SCAN gives Nb3Si5C8 in P3m1 a D(E) averaged from about 0.4 eV below to about 0.4 eV above EF of 0.332 states/eV per atom.